Simulation summary

## AsGa4N3 (No. 156)
GGA-PBEsol results
ΔE_f: -0.29 eV atom⁻¹